Relaxed structures from a DFT study of these cases:
- an O vacancy with added F near the interface of HfO2 on Si(001)
- an O vacancy near the interface of HfO2 on Si(001)

They can include metastable forms and reference structures, such as a clean host or a free molecule. Learned potentials proposed many of the starting structures, and made any amorphous part.

A periodic cell (FH4Hf39O89Si104, charge -1), relaxed in r2SCAN:
237
Lattice="10.8885 0 0 0 10.8885 0 -0.3885 -0.5417 31.6355" pbc="T T T"
O 1.345 9.343 0.154
O 1.193 4.135 0.277
Si 7.644 8.387 0.377
Si 0.175 10.475 0.384
Si 5.375 10.723 0.432
Si 2.419 3.072 0.529
Si 10.876 5.186 0.641
Si 7.458 3.175 0.738
Si 5.843 4.972 0.711
Si 2.408 8.217 0.69
Si 1.247 1.31 1.671
Si 9.339 9.476 1.688
Si 6.548 1.339 1.856
Si 9.312 4.028 1.927
Si 3.987 4.104 1.921
Si 6.704 6.794 1.891
Si 3.94 9.504 1.881
Si 1.149 6.742 1.967
Si 8.026 -0.024 3.117
Si 10.736 2.599 3.146
Si 2.557 0.013 3.18
Si 5.29 8.121 3.232
Si 10.636 8.148 3.202
Si 5.224 2.659 3.29
Si 2.595 5.436 3.273
Si 8.055 5.469 3.3
Si 1.2 4.01 4.539
Si 1.163 9.518 4.53
Si 6.675 9.51 4.536
Si 3.88 1.313 4.637
Si 9.366 1.3 4.55
Si 6.634 4.061 4.586
Si 3.919 6.8 4.63
Si 9.389 6.801 4.661
Si 5.297 -0.048 5.931
Si 10.705 -0.043 5.94
Si 8.01 2.682 5.919
Si 10.763 5.394 5.94
Si 2.524 8.162 5.933
Si 2.53 2.689 5.971
Si 5.273 5.412 5.969
Si 7.993 8.162 5.96
Si 1.166 1.324 7.312
Si 6.645 1.323 7.307
Si 3.905 4.049 7.337
Si 9.373 4.045 7.284
Si 1.206 6.767 7.325
Si 6.637 6.79 7.31
Si 3.914 9.495 7.291
Si 9.355 9.498 7.336
Si 2.554 -0.033 8.644
Si 8.016 5.419 8.635
Si 7.991 -0.034 8.701
Si 5.279 2.676 8.684
Si 10.711 2.695 8.673
Si 2.556 5.413 8.714
Si 5.255 8.128 8.668
Si 10.714 8.122 8.687
Si 3.885 1.313 10.039
Si 9.363 1.344 10.046
Si 6.662 4.074 10.004
Si 9.355 6.745 10.05
Si 1.215 9.492 10.019
Si 6.596 9.485 10.05
Si 1.179 4.035 10.067
Si 3.933 6.773 10.07
Si -0.121 -0.008 11.371
Si 5.217 -0.047 11.42
Si 2.54 2.665 11.433
Si 8.014 2.739 11.385
Si 5.298 5.381 11.407
Si 10.717 5.398 11.442
Si 2.559 8.143 11.411
Si 7.942 8.079 11.385
Si 9.357 9.488 12.602
Si 6.562 1.425 12.668
Si 1.2 1.316 12.85
Si 3.934 4.019 12.77
Si 9.372 4.037 12.841
Si 1.243 6.749 12.77
Si 6.615 6.716 12.83
Si 3.863 9.489 12.848
Si 7.99 0.043 13.82
Si 10.692 8.148 13.98
Si -0.101 2.727 14.24
Si 5.238 2.671 14.201
Si 7.979 5.348 14.23
Si 2.635 5.374 14.159
Si 5.206 8.064 14.171
Si 2.548 -0.013 14.284
Si 6.675 9.588 15.145
Si 9.244 1.302 15.323
Si 9.46 6.751 15.403
Si 1.093 9.422 15.477
Si 1.372 4.034 15.637
Si 6.574 4.006 15.646
Si 3.919 1.359 15.707
Si 3.916 6.698 15.684
Si 8.092 8.317 16.42
Si 10.277 10.575 16.618
Si 5.551 -0.017 16.746
Si 0.337 5.856 16.696
Si 1.969 7.611 16.673
Si 7.686 2.275 16.801
F 1.355 1.315 17.118
Si 5.13 5.172 17.173
O 9.129 9.429 17.211
O 6.654 1.08 17.346
Si 2.804 2.867 17.26
O 6.93 7.612 17.271
O 4.055 4.024 17.774
O 5.025 9.856 17.948
H 8.387 2.827 17.986
O 10.361 0.364 18.118
H 2.131 8.013 18.088
O -0.043 5.464 18.217
O 5.776 5.769 18.564
Hf 5.966 7.97 18.996
Hf 1.011 1.421 19.207
O 7.689 8.906 19.375
Hf 9.143 10.215 19.378
O 1.692 10.353 19.451
O 3.911 7.913 19.562
O 10.586 2.839 19.684
Hf 3.692 10.03 19.659
O 4.303 1.101 19.832
O 8.556 6.135 19.836
O 8.03 0.921 19.889
Hf 10.109 4.851 19.931
O 5.954 3.038 20.022
Hf 3.88 3.234 20.062
O 10.11 8.73 20.319
O 2.477 4.655 20.434
Hf 6.822 4.965 20.435
O 8.502 3.764 20.611
O 5.496 9.799 20.62
O 10.512 0.404 20.742
Hf 6.194 1.025 20.737
O 6.493 7.141 20.764
O 2.086 2.056 20.894
O 4.813 5.1 21.037
Hf 3.333 6.657 21.113
Hf 8.37 7.819 21.163
Hf 9.229 2.013 21.327
Hf 0.848 9.627 21.424
O 0.335 5.291 21.509
O 1.523 7.677 21.551
O 2.929 10.119 21.574
O 7.734 9.835 21.819
O 7.333 1.971 22.176
O 4.008 2.916 22.169
Hf 1.671 3.821 22.197
O 4.4 7.73 22.321
O 9.145 6.349 22.418
O -0.218 2.843 22.506
O 6.9 4.927 22.489
O 5.24 0.531 22.61
Hf 3.2 0.909 22.674
Hf 5.729 9.131 22.684
O 3.029 5.463 22.902
O 10.235 8.754 22.876
Hf 0.176 6.786 22.967
O 1.084 -0.219 23.229
Hf 4.99 4.53 23.169
O 7.417 7.961 23.244
O 9.236 0.781 23.378
O 2.034 2.282 23.608
Hf 8.649 9.761 23.684
Hf 0.214 1.507 24.044
O 0.867 5.064 24.036
Hf 7.83 6.008 24
Hf 6.805 1.503 24.071
O 1.655 7.746 24.325
O 6.694 10.37 24.34
O 5.917 3.231 24.386
O 3.316 -0.213 24.452
O 5.717 5.993 24.49
O 4.99 8.606 24.729
O 9.944 6.669 24.826
Hf 2.621 6.005 24.916
O 3.648 4.248 25.053
O 8.551 4.417 25.199
Hf 1.666 9.607 25.207
O 0.266 2.879 25.509
O 5.186 1.32 25.612
Hf 10.527 4.822 25.738
O 8.845 9.619 25.689
O 0.735 0.423 25.758
O 8.009 1.523 25.753
O 7.657 7.03 25.838
Hf 4.785 10.274 25.861
Hf 5.681 7.263 26.062
Hf 4.42 3.01 26.34
O 1.422 5.665 26.528
O 3.67 6.84 26.47
Hf 9.418 7.782 26.543
O 0.35 8.74 26.695
O 3.056 9.505 26.749
Hf 7.825 3.291 26.847
O 5.962 4.192 26.877
O 6.242 9.212 27.027
Hf 8.021 -0.128 27.294
Hf 0.504 1.837 27.324
O 2.542 2.693 27.307
O 9.802 3.392 27.341
O 9.913 6.005 27.5
O 9.839 0.504 27.839
O 4.507 0.32 27.934
O 7.123 1.708 28.018
Hf 2.347 6.666 28.091
O 6.123 6.738 28.094
O 8.91 8.906 28.201
O 1.45 0.227 28.527
O 7.845 4.333 28.732
O 3.697 5.294 28.661
Hf -0.059 9.728 28.657
O 4.755 2.957 28.759
Hf 3.13 9.932 28.766
Hf 5.872 4.893 28.864
Hf 10.123 4.634 29.001
O 1.652 8.459 28.965
O 0.563 2.977 29.066
Hf 2.541 3.613 29.123
O 6.952 -0.442 29.178
O 1.227 5.365 29.17
O 4.399 8.464 29.241
Hf 6.379 8.483 29.152
Hf 5.647 1.166 29.262
O 7.491 7.367 30.485
O 10.235 10.235 30.501
O 4.458 -0.006 30.66
O 2.79 2.441 30.73
O 5.384 4.864 30.789
H 7.285 2.286 30.898
O 9.791 5.114 30.902
H 2.675 6.994 31.173
O 6.101 9.03 31.594

A periodic cell (FH4Hf39O89Si104, charge +1), relaxed in r2SCAN:
237
Lattice="10.8885 0 0 0 10.8885 0 -0.3885 -0.5417 31.6355" pbc="T T T"
O 1.304 9.325 0.144
O 1.195 4.133 0.266
Si 7.635 8.35 0.388
Si 0.151 10.47 0.409
Si 5.348 10.676 0.422
Si 2.403 3.053 0.55
Si 7.429 3.162 0.723
Si 5.814 4.957 0.732
Si 10.874 5.172 0.662
Si 2.372 8.199 0.673
Si 1.229 1.295 1.677
Si 9.314 9.459 1.686
Si 6.523 1.312 1.82
Si 9.295 4.001 1.908
Si 3.963 4.089 1.931
Si 6.686 6.772 1.899
Si 3.91 9.474 1.866
Si 1.135 6.731 1.971
Si 7.997 -0.042 3.095
Si 10.711 2.579 3.132
Si 2.539 -0.009 3.166
Si 5.265 8.102 3.217
Si 10.613 8.132 3.191
Si 5.206 2.631 3.267
Si 2.575 5.424 3.27
Si 8.042 5.442 3.284
Si 9.337 1.28 4.524
Si 1.172 3.996 4.512
Si 1.141 9.501 4.505
Si 6.648 9.495 4.509
Si 3.86 1.292 4.611
Si 6.614 4.035 4.556
Si 3.898 6.784 4.615
Si 9.368 6.781 4.639
Si 5.272 -0.066 5.898
Si 10.679 -0.062 5.904
Si 2.504 2.673 5.927
Si 7.986 2.662 5.887
Si 5.252 5.386 5.932
Si 10.74 5.375 5.909
Si 2.498 8.146 5.903
Si 7.966 8.144 5.922
Si 9.346 4.028 7.241
Si 3.889 9.48 7.249
Si 1.139 1.313 7.261
Si 6.618 1.305 7.265
Si 3.876 4.028 7.287
Si 1.181 6.75 7.283
Si 6.613 6.769 7.264
Si 9.329 9.479 7.291
Si 7.962 -0.055 8.647
Si 2.528 -0.038 8.583
Si 5.248 2.658 8.628
Si 10.681 2.676 8.619
Si 7.993 5.403 8.584
Si 5.229 8.106 8.611
Si 10.686 8.103 8.634
Si 2.531 5.393 8.658
Si 6.628 4.059 9.934
Si 1.186 9.491 9.942
Si 3.863 1.292 9.981
Si 9.326 1.328 9.982
Si 1.145 4.022 10
Si 9.328 6.732 9.996
Si 3.903 6.755 10.003
Si 6.576 9.454 9.986
Si 5.199 -0.085 11.344
Si 10.719 -0.038 11.294
Si 2.507 2.651 11.349
Si 7.968 2.722 11.307
Si 5.284 5.38 11.332
Si 2.531 8.145 11.314
Si 7.916 8.06 11.335
Si 10.689 5.386 11.376
Si 6.55 1.372 12.587
Si 9.324 9.469 12.559
Si 1.152 1.294 12.736
Si 3.902 4.021 12.655
Si 9.305 4.039 12.747
Si 1.2 6.787 12.668
Si 6.591 6.702 12.781
Si 3.862 9.436 12.761
Si 7.97 0.014 13.795
Si 10.637 8.121 13.947
Si 5.206 2.647 14.046
Si 2.649 5.465 13.993
Si 2.486 -0.084 14.121
Si 10.698 2.694 14.089
Si 5.2 8.042 14.143
Si 7.945 5.338 14.185
Si 6.66 9.571 15.147
Si 9.227 1.287 15.295
Si 1.226 4.174 15.298
Si 9.395 6.753 15.415
Si 1.098 9.381 15.404
Si 3.878 1.264 15.475
Si 6.536 3.923 15.52
Si 3.923 6.656 15.652
Si 8.083 8.348 16.488
Si 2.77 3.008 16.587
Si 1.977 7.58 16.631
Si 10.348 10.596 16.559
Si 5.487 0.008 16.669
Si 0.305 5.86 16.666
Si 7.643 2.252 16.75
Si 5.098 4.986 17.077
O 9.207 9.472 17.235
O 6.582 1.083 17.3
O 3.841 3.893 17.497
O 6.966 7.693 17.457
F 1.655 2.518 17.755
O 4.88 9.904 17.841
H 8.306 2.824 17.948
O 10.665 0.437 18.01
H 2.138 7.998 18.043
O -0.01 5.365 18.179
O 5.854 5.28 18.479
Hf 5.966 8.3 19.067
O 3.298 1.194 19.209
Hf 9.403 10.208 19.333
Hf 1.164 1.305 19.496
O 3.925 7.922 19.548
O 7.767 9.111 19.492
O 1.494 10.067 19.529
Hf 3.514 10.057 19.539
O 8.285 0.875 19.931
O -0.145 2.83 19.853
Hf 10.189 4.83 19.943
O 8.65 6.168 19.924
O 5.793 2.523 20.085
Hf 3.885 3.108 20.312
Hf 6.881 5.018 20.35
O 5.413 9.993 20.366
O 8.513 3.738 20.505
O 2.534 4.61 20.497
O 10.1 8.732 20.467
O 6.502 7.13 20.591
O -0.24 0.412 20.822
Hf 6.491 0.801 20.864
O 4.899 4.994 21.023
Hf 3.409 6.637 21.12
O 2.105 2.081 21.166
Hf 8.343 7.834 21.19
Hf 9.355 2.053 21.38
O 2.967 10.246 21.521
O 0.363 5.297 21.557
O 1.613 7.656 21.615
Hf 0.91 9.571 21.563
O 7.514 9.953 21.97
O 7.474 1.946 22.246
O 4.071 2.896 22.32
O 4.495 7.76 22.274
Hf 1.691 3.864 22.357
O 6.974 5.021 22.441
O 9.194 6.437 22.471
O 5.275 0.497 22.636
O -0.196 2.886 22.647
Hf 3.215 0.888 22.853
O 3.129 5.488 22.942
Hf 5.675 9.177 22.943
Hf 0.218 6.791 23.041
O 10.298 8.799 23.001
Hf 5.107 4.559 23.213
O 7.418 7.985 23.238
O 1.211 -0.191 23.304
O 9.352 0.704 23.395
O 2.074 2.306 23.756
Hf 8.66 9.76 23.759
Hf 7.894 6.018 24.038
Hf 0.256 1.495 24.15
Hf 6.828 1.531 24.131
O 0.938 5.071 24.086
O 6.113 3.308 24.377
O 1.722 7.748 24.37
O 3.42 -0.308 24.496
O 5.789 6.017 24.521
O 6.678 10.399 24.538
O 5.021 8.587 24.822
O 10.009 6.667 24.875
Hf 2.696 6.01 24.986
O 3.738 4.257 25.116
O 8.605 4.452 25.248
Hf 1.715 9.58 25.314
O 5.125 1.402 25.601
O 0.299 2.884 25.589
O 8.898 9.639 25.732
O 0.806 0.425 25.836
O 8.058 1.548 25.763
Hf -0.309 4.829 25.814
O 7.716 7.082 25.84
Hf 4.853 10.317 25.975
Hf 5.745 7.244 26.153
Hf 4.397 3.029 26.481
O 3.726 6.855 26.521
O 1.477 5.694 26.579
Hf 9.474 7.788 26.601
O 0.4 8.733 26.739
O 3.104 9.523 26.818
Hf 7.848 3.307 26.871
O 5.988 4.206 26.921
O 6.271 9.192 27.097
Hf 8.066 -0.136 27.352
Hf 0.523 1.848 27.409
O 2.544 2.719 27.398
O 9.82 3.408 27.391
O 9.943 6.014 27.54
O 9.866 0.517 27.886
O 4.553 0.334 27.969
O 7.134 1.691 28.018
O 6.185 6.732 28.143
Hf 2.419 6.699 28.167
O 8.96 8.92 28.235
O 1.479 0.244 28.59
O 3.735 5.279 28.678
Hf -0.023 9.742 28.734
O 4.795 2.952 28.803
O 7.872 4.32 28.774
Hf 5.914 4.889 28.922
Hf 3.162 9.956 28.859
O 1.671 8.492 29.025
O 0.57 3.001 29.131
Hf 10.142 4.65 29.056
O 6.979 -0.449 29.227
Hf 2.543 3.644 29.211
O 1.259 5.396 29.215
O 4.363 8.387 29.211
Hf 6.358 8.479 29.222
Hf 5.702 1.174 29.319
O 7.494 7.331 30.495
O 10.214 10.273 30.531
O 4.425 -0.08 30.623
O 2.804 2.411 30.762
O 5.352 4.874 30.816
H 7.242 2.292 30.868
O 9.788 5.139 30.934
H 2.639 6.979 31.154
O 6.07 8.979 31.559

A periodic cell (FH4Hf39O89Si104, net moment 1 μB), relaxed in r2SCAN:
237
Lattice="10.8885 0 0 0 10.8885 0 -0.3885 -0.5417 31.6355" pbc="T T T"
O 1.318 9.358 0.145
O 1.181 4.161 0.268
Si 7.643 8.393 0.393
Si 0.149 10.488 0.39
Si 5.365 10.722 0.411
Si 2.389 3.082 0.546
Si 10.853 5.201 0.634
Si 7.431 3.191 0.727
Si 5.817 4.986 0.716
Si 2.383 8.229 0.673
Si 1.215 1.325 1.67
Si 9.319 9.496 1.696
Si 6.522 1.351 1.834
Si 9.288 4.042 1.913
Si 3.959 4.124 1.92
Si 6.679 6.809 1.89
Si 3.918 9.518 1.857
Si 1.121 6.763 1.951
Si 7.998 0 3.103
Si 10.706 2.619 3.134
Si 2.538 0.029 3.159
Si 5.263 8.143 3.215
Si 10.616 8.167 3.193
Si 5.202 2.675 3.272
Si 2.566 5.462 3.257
Si 8.034 5.486 3.286
Si 9.334 1.325 4.533
Si 1.169 4.037 4.514
Si 1.141 9.542 4.508
Si 6.644 9.536 4.515
Si 3.853 1.336 4.613
Si 6.607 4.082 4.564
Si 3.888 6.827 4.609
Si 9.362 6.824 4.643
Si 5.268 -0.02 5.905
Si 10.679 -0.017 5.909
Si 2.501 2.718 5.935
Si 7.982 2.709 5.897
Si 5.244 5.438 5.937
Si 10.736 5.419 5.915
Si 2.497 8.19 5.909
Si 7.964 8.189 5.931
Si 1.136 1.359 7.272
Si 6.613 1.354 7.276
Si 3.871 4.08 7.297
Si 9.342 4.077 7.254
Si 1.176 6.798 7.292
Si 6.604 6.821 7.274
Si 3.884 9.526 7.26
Si 9.325 9.529 7.3
Si 2.523 0.008 8.6
Si 5.244 2.713 8.641
Si 10.682 2.726 8.633
Si 7.982 5.453 8.596
Si 5.226 8.162 8.629
Si 10.681 8.154 8.645
Si 7.961 -0.001 8.662
Si 2.526 5.446 8.673
Si 3.855 1.35 9.993
Si 9.327 1.383 10.001
Si 1.143 4.073 10.019
Si 6.622 4.112 9.957
Si 3.902 6.807 10.022
Si 9.315 6.787 10.004
Si 1.177 9.539 9.963
Si 6.568 9.521 10.008
Si 10.72 0.023 11.321
Si 7.971 2.778 11.329
Si 7.907 8.117 11.348
Si 2.53 8.197 11.335
Si 5.197 -0.002 11.369
Si 2.51 2.707 11.375
Si 5.272 5.428 11.363
Si 10.673 5.437 11.382
Si 6.544 1.461 12.63
Si 9.309 9.531 12.572
Si 3.908 4.058 12.707
Si 1.194 6.818 12.671
Si 1.159 1.356 12.771
Si 9.302 4.096 12.776
Si 6.585 6.76 12.799
Si 3.851 9.519 12.772
Si 7.945 0.073 13.815
Si 10.646 8.177 13.925
Si 2.607 5.474 14.023
Si 5.228 2.731 14.146
Si 10.699 2.751 14.125
Si 5.18 8.117 14.133
Si 2.515 0.01 14.17
Si 7.934 5.395 14.213
Si 6.625 9.634 15.165
Si 9.194 1.365 15.303
Si 1.224 4.182 15.402
Si 9.412 6.812 15.388
Si 1.09 9.449 15.376
Si 3.906 1.342 15.576
Si 6.527 4.063 15.65
Si 3.862 6.746 15.602
Si 8.073 8.385 16.434
Si 10.325 -0.25 16.511
Si 1.946 7.667 16.625
Si 0.298 5.927 16.668
Si 5.516 0.032 16.781
Si 7.647 2.339 16.81
Si 2.775 3.054 16.762
Si 5.02 5.241 17.132
O 9.178 9.518 17.172
O 6.618 1.14 17.339
O 6.999 7.703 17.398
O 3.881 4.045 17.562
O 10.657 0.416 17.983
H 8.395 2.867 17.975
H 2.148 8.087 18.028
O 5.023 9.932 18.019
O 0.001 5.429 18.177
F 2.796 0.82 18.403
O 5.554 5.904 18.527
Hf 5.911 8.036 19.066
Hf 9.296 10.187 19.256
O 7.684 9.091 19.449
Hf 1.036 1.267 19.482
O 3.828 7.93 19.602
O -0.183 2.827 19.736
O 6.05 3.355 19.664
O 1.562 10.061 19.661
Hf 3.616 10.095 19.693
O 8.641 6.174 19.835
O 8.198 0.882 19.858
Hf 10.171 4.834 19.916
O 4.603 1.063 20.174
Hf 4.202 3.193 20.313
O 10.115 8.712 20.292
O 2.612 4.502 20.455
Hf 6.895 5.008 20.454
O 8.576 3.782 20.645
O 5.407 9.564 20.667
O 10.558 0.384 20.775
Hf 6.446 0.479 20.843
O 6.549 7.145 20.751
O 2.225 1.954 20.973
Hf 3.344 6.564 21.109
O 4.899 5.065 21.165
Hf 8.44 7.826 21.175
Hf 9.23 2.015 21.35
O 0.408 5.238 21.492
Hf 0.87 9.494 21.526
O 1.544 7.584 21.614
O 2.95 10.105 21.661
O 7.584 9.885 21.918
O 7.299 1.875 22.098
Hf 1.697 3.758 22.221
O 4.249 2.814 22.312
O 9.166 6.294 22.404
O 4.391 7.574 22.376
O -0.178 2.775 22.532
O 6.975 4.917 22.515
O 5.348 0.309 22.735
Hf 3.349 0.856 22.729
O 10.12 8.656 22.8
Hf 5.679 8.967 22.814
O 3.053 5.337 22.931
Hf 0.178 6.698 23.004
Hf 5.104 4.501 23.287
O 7.45 7.941 23.264
O 0.998 -0.381 23.353
O 9.216 0.754 23.375
O 2.077 2.191 23.598
Hf 8.639 9.73 23.755
O 0.877 4.987 24.038
Hf 7.884 5.989 24.03
Hf 0.249 1.423 24.071
Hf 6.836 1.461 24.059
O 1.655 7.674 24.35
O 6.213 3.267 24.433
O 3.32 -0.28 24.477
O 5.769 5.997 24.532
O 6.759 10.338 24.573
O 9.964 6.625 24.836
O 4.99 8.575 24.767
Hf 2.648 5.935 24.931
O 3.739 4.183 25.11
O 8.597 4.413 25.203
Hf 1.681 9.543 25.262
O 5.116 1.366 25.51
O 0.295 2.816 25.52
O 8.064 1.492 25.74
O 8.985 9.588 25.703
O 0.772 0.378 25.815
Hf 10.553 4.752 25.761
O 7.683 7.039 25.859
Hf 4.827 10.292 25.874
Hf 5.702 7.244 26.136
Hf 4.375 2.944 26.48
O 1.443 5.6 26.528
O 3.679 6.801 26.472
Hf 9.458 7.729 26.585
Hf 7.788 3.271 26.777
O 0.407 8.648 26.756
O 3.108 9.47 26.776
O 5.927 4.174 26.906
O 6.254 9.183 27.055
Hf 8.032 -0.152 27.262
O 9.774 3.338 27.327
Hf 0.482 1.795 27.359
O 2.504 2.679 27.371
O 9.926 5.947 27.5
O 4.516 0.355 27.897
O 9.834 0.461 27.861
O 7.083 1.68 27.948
Hf 2.329 6.643 28.097
O 6.14 6.721 28.131
O 8.918 8.864 28.209
O 1.45 0.2 28.556
O 7.839 4.297 28.716
O 3.673 5.277 28.677
Hf -0.047 9.699 28.7
O 4.746 2.942 28.791
Hf 3.155 9.917 28.778
Hf 5.874 4.872 28.882
Hf 10.067 4.582 29.007
O 1.687 8.448 29.007
O 0.516 2.954 29.096
O 6.979 -0.438 29.174
Hf 2.486 3.621 29.176
O 1.194 5.352 29.171
Hf 6.418 8.484 29.183
Hf 5.667 1.156 29.263
O 4.441 8.475 29.255
O 7.52 7.364 30.51
O 10.198 10.242 30.507
O 4.453 -0.013 30.629
O 2.766 2.429 30.753
O 5.368 4.878 30.795
H 7.248 2.31 30.879
O 9.757 5.112 30.894
H 2.649 7.001 31.16
O 6.106 9.037 31.578

A periodic cell (FH4Hf39O89Si104, net moment 1 μB), relaxed in r2SCAN:
237
Lattice="10.8885 0 0 0 10.8885 0 -0.3885 -0.5417 31.6355" pbc="T T T"
O 1.344 9.361 0.158
O 1.193 4.154 0.279
Si 7.65 8.398 0.379
Si 0.167 10.485 0.388
Si 5.381 10.735 0.427
Si 2.408 3.079 0.535
Si 10.868 5.197 0.638
Si 7.46 3.188 0.732
Si 5.841 4.981 0.714
Si 2.407 8.23 0.677
Si 1.239 1.321 1.669
Si 9.338 9.486 1.691
Si 6.551 1.351 1.847
Si 9.31 4.037 1.925
Si 3.984 4.112 1.915
Si 6.704 6.805 1.887
Si 3.942 9.516 1.867
Si 1.147 6.756 1.952
Si 8.026 -0.01 3.109
Si 10.734 2.611 3.14
Si 2.558 0.024 3.166
Si 5.29 8.135 3.219
Si 10.639 8.16 3.193
Si 5.226 2.671 3.278
Si 2.593 5.451 3.257
Si 8.056 5.482 3.291
Si 9.364 1.312 4.537
Si 1.2 4.026 4.52
Si 1.165 9.532 4.512
Si 6.674 9.525 4.521
Si 3.881 1.327 4.618
Si 6.634 4.074 4.569
Si 3.917 6.814 4.61
Si 9.391 6.815 4.647
Si 5.297 -0.032 5.913
Si 10.707 -0.029 5.922
Si 2.533 2.707 5.947
Si 8.01 2.697 5.902
Si 5.272 5.426 5.946
Si 10.765 5.408 5.922
Si 2.525 8.177 5.914
Si 7.994 8.177 5.942
Si 1.171 1.342 7.28
Si 6.646 1.339 7.283
Si 3.906 4.067 7.309
Si 9.374 4.061 7.259
Si 1.208 6.784 7.299
Si 6.636 6.803 7.28
Si 3.915 9.51 7.265
Si 9.356 9.513 7.312
Si 2.555 -0.014 8.616
Si 10.717 2.711 8.643
Si 8.015 5.434 8.61
Si 5.259 8.144 8.638
Si 7.993 -0.016 8.678
Si 5.281 2.696 8.659
Si 2.559 5.431 8.69
Si 10.716 8.138 8.664
Si 3.888 1.332 10.002
Si 9.372 1.362 10.01
Si 1.179 4.054 10.03
Si 6.666 4.088 9.975
Si 3.935 6.795 10.035
Si 9.352 6.764 10.014
Si 1.213 9.518 9.985
Si 6.6 9.497 10.014
Si -0.126 0.008 11.352
Si 5.224 -0.033 11.384
Si 2.539 2.68 11.398
Si 8.03 2.755 11.356
Si 5.305 5.408 11.373
Si 10.71 5.416 11.407
Si 7.947 8.101 11.366
Si 2.563 8.176 11.372
Si 6.592 1.417 12.616
Si 9.359 9.503 12.593
Si 3.941 4.035 12.708
Si 1.231 6.785 12.703
Si 1.198 1.336 12.812
Si 9.377 4.059 12.812
Si 6.625 6.736 12.798
Si 3.865 9.521 12.808
Si 7.998 0.05 13.849
Si 10.698 8.167 13.975
Si 5.276 2.679 14.113
Si 2.623 5.421 14.062
Si 5.207 8.091 14.138
Si -0.108 2.735 14.217
Si 7.979 5.364 14.215
Si 2.541 0.009 14.258
Si 6.657 9.595 15.154
Si 9.25 1.331 15.344
Si 9.459 6.765 15.387
Si 1.37 4.095 15.532
Si 1.098 9.449 15.467
Si 3.954 1.394 15.607
Si 6.547 4.02 15.588
Si 3.902 6.709 15.591
Si 8.08 8.315 16.468
Si 10.299 -0.285 16.643
Si 1.996 7.637 16.644
Si 0.352 5.884 16.704
Si 5.537 0.003 16.767
Si 7.663 2.315 16.795
Si 3.152 3.245 16.959
Si 4.952 5.07 17.032
F 1.451 1.308 17.16
O 9.133 9.444 17.206
O 6.635 1.111 17.324
O 6.934 7.553 17.293
O 4.994 9.882 17.949
H 8.34 2.884 17.986
O 10.401 0.363 18.143
H 2.21 8.033 18.052
O -0.009 5.446 18.21
O 2.758 2.839 18.515
O 5.531 5.619 18.484
Hf 5.922 7.934 19.002
Hf 1.105 1.457 19.196
O 7.666 8.9 19.367
Hf 9.163 10.199 19.39
O 1.696 10.364 19.484
O 3.884 7.878 19.578
O 10.637 2.825 19.695
Hf 3.676 9.995 19.714
O 8.556 6.088 19.829
O 8.047 0.901 19.867
Hf 10.122 4.823 19.938
O 4.322 1.036 19.959
O 5.96 2.981 20.019
Hf 3.924 3.184 20.288
Hf 6.823 4.886 20.446
O 10.081 8.696 20.358
O 8.525 3.724 20.614
O 2.497 4.647 20.566
O 5.495 9.701 20.626
O 6.471 7.036 20.675
O 10.502 0.37 20.761
Hf 6.231 0.894 20.775
O 2.102 2.02 21.005
O 4.836 5.026 21.113
Hf 8.323 7.792 21.136
Hf 3.329 6.616 21.158
Hf 9.241 1.972 21.344
O 0.304 5.276 21.535
Hf 0.841 9.626 21.458
O 1.527 7.656 21.573
O 2.93 10.064 21.62
O 7.683 9.875 21.831
O 7.329 1.927 22.173
O 4.072 2.846 22.321
Hf 1.63 3.824 22.282
O 4.437 7.677 22.338
O 9.142 6.385 22.418
O -0.241 2.829 22.541
O 6.935 4.919 22.492
O 5.241 0.457 22.643
Hf 3.176 0.88 22.723
Hf 5.689 9.128 22.749
O 10.257 8.776 22.922
O 3.055 5.441 22.966
Hf 0.171 6.794 22.985
O 1.098 -0.205 23.24
Hf 5.033 4.515 23.248
O 7.392 7.959 23.203
O 9.232 0.757 23.382
O 2.019 2.272 23.665
Hf 8.636 9.748 23.691
Hf 7.844 6.018 24.006
Hf 0.199 1.49 24.081
Hf 6.795 1.49 24.076
O 0.863 5.056 24.051
O 6.064 3.269 24.438
O 1.66 7.73 24.354
O 6.689 10.353 24.416
O 3.301 -0.245 24.483
O 5.737 6.001 24.51
O 9.942 6.67 24.834
O 4.966 8.599 24.756
Hf 2.627 5.99 24.951
O 3.683 4.23 25.108
O 8.557 4.437 25.203
Hf 1.659 9.587 25.244
O 0.254 2.872 25.537
O 5.128 1.347 25.566
O 8.017 1.515 25.746
O 8.874 9.625 25.693
O 0.72 0.406 25.786
Hf 10.52 4.815 25.758
O 7.654 7.065 25.826
Hf 4.787 10.287 25.879
Hf 5.676 7.265 26.09
Hf 4.383 2.984 26.427
O 1.413 5.65 26.548
O 3.666 6.832 26.498
Hf 9.415 7.784 26.556
O 0.356 8.717 26.735
Hf 7.784 3.3 26.806
O 3.058 9.495 26.774
O 5.927 4.206 26.901
O 6.24 9.22 27.041
Hf 8.014 -0.121 27.282
O 2.504 2.699 27.349
O 9.759 3.382 27.346
Hf 0.473 1.835 27.352
O 9.893 6 27.503
O 4.491 0.35 27.924
O 9.821 0.5 27.861
O 7.081 1.715 27.98
Hf 2.317 6.665 28.112
O 6.124 6.751 28.11
O 8.893 8.903 28.208
O 1.435 0.227 28.546
O 7.824 4.336 28.729
O 3.666 5.305 28.698
Hf -0.068 9.727 28.676
O 4.73 2.967 28.772
Hf 3.126 9.936 28.78
Hf 5.859 4.906 28.872
Hf 10.067 4.627 29.005
O 1.656 8.467 28.997
O 0.518 2.983 29.087
O 6.952 -0.418 29.182
Hf 2.494 3.632 29.155
O 1.187 5.373 29.185
Hf 6.399 8.503 29.161
Hf 5.639 1.178 29.262
O 4.422 8.5 29.264
O 7.506 7.377 30.492
O 10.211 10.24 30.512
O 4.458 0.014 30.664
O 2.772 2.437 30.738
O 5.378 4.877 30.798
H 7.292 2.304 30.893
O 9.76 5.116 30.91
H 2.672 7.007 31.16
O 6.114 9.046 31.598
